Simulation summary

trigonal Ag3 O1 (P-31m) | DFT (PBEsol) | density 9.54 g/cm³ | energy above competing phases 5 meV/atom | states at Fermi level 0.18 per eV per atom